Calculated properties

RPBE//rev-vdW-DF2 gives Hf2Si (dihafnium silicide) (space group I4/mcm, no. 140) a harmonic enthalpy of formation at 298 K of -0.722 eV/atom.

HSE06 on r2SCAN geometries gives an O atom (bonded to 1 In and 2 Ga; 2.90 Å from the defect) at interstitial H (charge +1; as a hydroxyl; nearest metals In at 2.5 Å, In at 2.7 Å, In at 2.7 Å, Zn at 2.7 Å and Ga at 2.7 Å) in amorphous InGaZnO4 generated with a cooling rate of 3 K/ps (remark: such values missed their lab check; a learned potential made the glass) a quadrupole coupling C_Q of ¹⁷O of 5.05 MHz.

rev-vdW-DF2 predicts that CH3C on the silicon-terminated (021) surface of C49-phase TiSi2 (lattice parameters a < c < b) has a net Bader charge on the adsorbate of -1.73 e, a work function change on adsorption (one adsorbate per 1.36 nm²) of -0.24 eV and a highest harmonic wavenumber of the adsorbate of 2989 cm-1.

PBEsol ΔSCF on r2SCAN+rVV10 geometries gives a surface Ti atom (bonded to 5 N; 0.2 Å below the surface's top heavy atom; one of 13 alike) of bare TiN(100) surface (remark: its lab check passed, but had no case like this; its calibration, in a metal, may not carry over) a core-level Ti 2p3/2 binding energy (from the Fermi level, calibrated to one measured line) of 454.79 eV.

r2SCAN+rVV10 gives the reaction Al* + 3 HCOOH(g) → Al vacancy holding 3 H + Al(HCOO)3(g) at a top Al atom (originally bonded to 3 O) on bare amorphous Al2O3 (1.11 nm² cell) (remark: this method missed its lab check on which materials etch; one patch of a glass that a learned potential made) an overall reaction energy per atom removed of -2.95 eV.

rev-vdW-DF2 gives the dissociation of adsorbed AlH2(N(CH3)3) into adsorbed AlH2 and adsorbed N(CH3)3 on Rh(111) (remark: this method puts whole depositions too far uphill; a bond is so stretched that an adsorbate may be little more than its pieces) a reaction energy (each species adsorbed separately) of 0.38 eV.

a collision-limit estimate on ωB97M(2)//PBE0-D3(BJ) gives the gas-phase reaction AuCl(NCMe) → AuCl + MeCN (NCMe: acetonitrile) (remark: not checked against measurements) a log10 of an upper bound on the high-pressure rate constant in s⁻¹ (200 °C) of -2.2, a log10 of an upper bound on the high-pressure rate constant in s⁻¹ (300 °C) of 1.3 and a log10 of an upper bound on the high-pressure rate constant in s⁻¹ (400 °C) of 3.7.

RPBE//r2SCAN+rVV10 gives the ligand transfer F* + In(CH3)3 → CH3* + InF(CH3)2, which hands CH3 to a top Hf atom (originally bonded to 5 F and 1 O) on amorphous HfO2 (6.7 F nm⁻²) (1.19 nm^2 surface supercell) (remark: not checked against measurements; one patch of a glass that a learned potential made; the ligand ends on another atom; the surface is metastable, as it has a lower form) a reaction energy (from the separated reactants to the separated products) of 1.35 eV and a desorption energy of the gaseous product of 0.69 eV.

LAK on r2SCAN geometries gives a Zn atom (bonded to 4 O; to 5 O without the defect; 3.89 Å from the defect) at an O vacancy holding two H (charge +2; as one H on metal and a hydroxyl; the missing O was bonded to 2 In and 1 Zn; nearest metals In at 2.0 Å, In at 2.1 Å, Zn at 2.3 Å, In at 3.2 Å and Zn at 3.3 Å) in amorphous InGaZnO_x (In/Ga/Zn molar ratio 5/1/3) (remark: such values missed their lab check; a learned potential made the glass; the sign means little, as η is near 1) a quadrupole coupling C_Q of ⁶⁷Zn of 20.5 MHz.

r2SCAN molecular dynamics predicts that a recoiling As atom in GaAs (space group F-43m) (bonded to 4 Ga, 144-atom cell at 0 K, kicked along [0.32 -0.48 1], 26° from pointing at a bonded neighbour, on a line that passes 1.1 Å from the Ga atom 2.2 Å ahead, one trajectory after a recoil of 17.2 eV) has a time of the highest potential energy of 197.4 fs, a distance of the struck atom from its site (at the highest potential energy) of 2.49 Å, a closest As-As approach in the cell of 2.26 Å, a closest As-Ga approach in the cell of 1.75 Å and a closest Ga-Ga approach in the cell of 2.36 Å.

rev-vdW-DF2 gives the reaction NH3* + F* → NH2* + HF* on Si-terminated CoSi2(111) (remark: this method missed its lab check; a lower minimum lies just before the saddle) an activation barrier from the separately adsorbed reactants of 1.24 eV.

ωB97X-D3(BJ) predicts that the gas-phase oxidative addition Ir(acac)(cod) + HI → IrH(acac)(cod)I (acac: acetylacetonate, cod: 1,5-cyclooctadiene) has a I-H distance (broken bond, in the product) of 2.86 Å, a I-H Mayer bond order (broken bond, in the product) of 0.04, a Ir-I distance (new bond in the product) of 2.64 Å, a Ir-I Mayer bond order (new bond in the product) of 0.81, a Ir-H distance (new bond in the product) of 1.56 Å and a Ir-H Mayer bond order (new bond in the product) of 0.84.

LAK predicts that Au2Ca5 (space group C2/c, no. 15) (r2SCAN-relaxed structure, b < c < a) has a product ρλ of resistivity and mean free path (constant mean free path, from the conductivity's mean over directions) of 21.5 ×10⁻¹⁶ Ω m².

rev-vdW-DF2//r2SCAN+rVV10 predicts that TiCl4/r-GeO2(110) (clean) (coverage 0.93 per nm², reacted: split into TiCl3 (on Ge and O) and Cl (on Ge), 1 Ti-Cl bond opened) (remark: not checked against measurements; depends on the slab's thickness; other products may be lower) has a reactive adsorption energy from the gas (negative if exothermic) of -1.60 eV.

ωB97M-V with measured sublimation enthalpies gives the reaction MoOCl3(g) + 8/3 SiH(CH3)3(g) → Mo(s) + 7/3 SiCl(CH3)3(g) + 1/3 SiCl2(g) + CO(g) + 17/6 H2(g) (remark: this method missed its lab check) a reaction enthalpy at 298 K of -1.37 eV.

r²SCAN gives CsCl-type NiAl(110) with one adsorbed C atom per cell (93 Å² surface cell) (remark: not checked against measurements) a fraction of reflected electrons that keep their in-plane wavevector of 0.57 and a fraction of electrons reflected into another band of 0.03.

r2SCAN+rVV10 predicts that the reaction Ge2H6(g) → GeH3* + GeH3* (dissociative adsorption) at the two atoms of one dimer (bare Si and bare Si) on hydrogen-covered Si(001)-(2×1) surface, apart from the reaction site, with one tin atom in the nearest equivalent top-layer site that has no bond to the reaction site (periodic surface cell, 2.36 nm²) has a zero-point correction to the adsorption energy before reaction of 0.01 eV and a zero-point correction to the reaction energy (from the separated reactants to the product) of 0.03 eV.

ωB97M-V/C-PCM//B3LYP-D4 gives the process HCl + Sb(OH)2(OSb(OH)2) → SbCl(OH)2 + Sb(OH)3 in the aqueous phase (in pure water, 1 M undissociated molecules, continuum solvation only) (remark: checked against only a few measurements) a Gibbs energy of reaction at 25 °C of -37.4 kJ/mol.

optB86b-vdW on r2SCAN geometries predicts that solute W atoms in Ta2N (ditantalum nitride) (space group P-31m, no. 162) (chemical-potential range limited by precipitation of the pure elements or by vacancies forming spontaneously, without other compounds as competing phases) (remark: not checked against measurements; a lower, disordered structure isn't counted; this route is in doubt) has an equilibrium activation energy of diffusion as an interstitial, from its most stable site (Ta-rich) of 8.37 eV and an equilibrium activation energy of diffusion as an interstitial, from its most stable site (N-rich) of 9.91 eV.

r2SCAN + a Boltzmann size-effect model gives ThCr2Si2-type Ir2Si2Y (single-crystalline, (100) top surface, in-plane current with I ⟂ [010], specularity parameter p = 0 at all surfaces) (remark: not checked against measurements; its bulk resistivity comes from a calculation that missed its lab check) a square-wire resistivity at 295 K (5 nm wide) of 28.2 μΩ cm, a square-wire resistivity at 295 K (10 nm wide) of 19.6 μΩ cm and a square-wire resistivity at 295 K (20 nm wide) of 15.3 μΩ cm.

rev-vdW-DF2 gives the decomposition of surface-bound CH3CH(CH3)O to surface-bound CH3C(CH3)O and hydrogen adatom on W(110) (remark: not checked against measurements) a reaction energy (each species adsorbed separately) of -0.12 eV.

PBEsol gives the Σ67 (337)[1-10] symmetric tilt grain boundary in rock-salt HfN (remark: not checked against measurements; may depend on the cell's size) a work of separation of 2.81 J/m².

rev-vdW-DF2 gives surface-bound CO on the (111) facet of iridium (cell cross-section 1.03 nm^2) (remark: at best metastable in rev-vdW-DF2; a forced packing, past saturation) a mean adsorption energy per adsorbate (negative if bound) (18.4 per nm²) of -0.59 eV.

r2SCAN+rVV10 gives the reaction O-H* + HfCpCl3 → O-Hf(C5H5)Cl2* + HCl (HfCpCl3 = trichloro(cyclopentadienyl)hafnium) at a full inhibitor layer of (dimethylamino)trimethylsilane (bound by SiMe3(NMe2) + H* → SiC3H9* + C2H7N; 2.8 per nm²) on amorphous SiO2 with 4.1 OH per 100 Å² of surface (simulation cell cross-section 1.45 nm²) (remark: not checked against measurements; one patch of a glass that a learned potential made; the slab has a lower form) a transition-state energy (relative to the separated reactants) of 1.59 eV, an activation barrier (from the adsorbed state) of 2.16 eV, a shift of the transition-state energy by the inhibitor (inhibited less uninhibited surface, each at its best site) of 2.00 eV, a reaction energy (from the separated reactants to the adsorbed products) of 1.19 eV and a reaction energy (from the separated reactants to the separated products) of 1.01 eV.

r²SCAN predicts that an O atom (bonded to 4 Zn; 3.01 Å from the defect) at an O vacancy holding two H (charge +2; as one H on metal and a hydroxyl; the missing O was bonded to 4 Zn; nearest metals Zn at 2.1 Å, Zn at 2.2 Å, Zn at 2.3 Å, Zn at 2.8 Å and Zn at 3.7 Å) in a-Ga-Zn-O (cation ratio Ga:Zn = 1:5) (remark: such values missed their lab check; a learned potential made the glass) has a quadrupole coupling C_Q of ¹⁷O of -2.51 MHz and a field-gradient asymmetry η of 0.80.

r²SCAN predicts that the migration of a substitutional Si impurity atom into a neighboring V_Ag in Ag (silver) (space group Fm-3m, no. 225) (hop length 2.9 Å, hop vector (0, 0.5, 0.5) in units of the lattice vectors a, b, c) (remark: not checked against measurements) has an energy barrier of 0.37 eV.

harmonic transition-state theory on RPBE//rev-vdW-DF2 predicts that the loss of one H atom from adsorbed AlH(CH3)Cl to the Al/Co-terminated CoAl(110) surface, leaving Al(CH3)Cl* and H* has a log10 of the backward rate constant in s⁻¹ (300 °C, per site at unit coverages) of 11.5 and a log10 of the reaction probability per collision from the gas (300 °C) of 0.0.

PBEsol + dilute-defect thermodynamics predicts that Zr_Al antisite paired with an Al interstitial in AlZr3 (space group Pm-3m, no. 221) (most stable configuration found) (remark: not checked against measurements) has an effective (Arrhenius) formation energy at 300 °C (stoichiometric crystal) of 4.35 eV, an effective (Arrhenius) formation energy at 300 °C (0.2 at.% excess Al) of 4.57 eV and an effective (Arrhenius) formation energy at 300 °C (0.2 at.% excess Zr) of 4.13 eV.

HSE06 predicts that near-interface Ge dangling bond (back bonds: 2 Ge, 1 O) in HfO2 on Ge(001) (0.4 Å into the Ge from interface 2, the lower (001) face of Ge against HfO2, total charge 0, reaction: Ge• + H2 → Ge-H + H) (remark: one path at one site in one model; the released atom ends up bonded, not free; the start is hardly a minimum; not checked against measurements) has a forward barrier of 0.02 eV.

r2SCAN+rVV10 predicts that a free-standing (100) film of 6 cation layers cut from monoclinic (P21/c) Hf0.5Zr0.5O2 (Hf and Zr in alternate planes, with 2 × (O added as a peroxide) on each face per 27 Å² cell) (remark: not checked against measurements) has a mean bond length of O bound to 4 cations (at the surface) of 2.19 Å, a mean Bader charge of O bound to 4 cations (at the surface) of -1.35 e, a mean bond length of peroxide O bound to 1 cation (at the surface) of 1.97 Å, a mean Bader charge of peroxide O bound to 1 cation (at the surface) of -0.59 e, a mean bond length of peroxide O bound to 2 cations (at the surface) of 2.15 Å and a mean Bader charge of peroxide O bound to 2 cations (at the surface) of -0.65 e.

PBE0-D3(BJ)//ωB97X-D3(BJ) gives the gas-phase dissociative electron attachment e⁻ + EtCpH → C6H7⁻ (SMILES [CH2]C1=CC=CC1) + CH3 (parent molecule: 1-ethylcyclopentadiene) (remark: not checked against measurements) a thermochemical threshold energy at 0 K of 2.34 eV.

HSE06 predicts that oxygen vacancy near the a-SiO2/a-InGaZnO4 interface (1.2 Å from interface 2 on the amorphous InGaZnO4 side, bonded to 3 In atoms, E_F at the valence-band top of amorphous InGaZnO4, relative to molecular O2) (remark: one site in one model; includes a wider rearrangement of the stack; not converged with the cell's size; a lower structure may be missing; not checked against measurements) has a formation energy (charge +2) of -0.97 eV.